DFT results

zinc-blende InP (F-43m, No. 216), C atom occupying a P lattice site next to a Cd atom occupying an In lattice site, charge -1, spin 1/2, about C3v symmetry, nucleus: Cd with 3 P at 2.56 Å and 1 C at 2.67 Å, part of the defect, 2.67 Å from the atom with the most spin by PBEsol on HSE06 geometries (remark: the isotropic part lacks core polarization) → ¹¹¹Cd isotropic hyperfine coupling constant 81.2 MHz, b(¹¹¹Cd) [A∥ = a + 2b] -29.1 MHz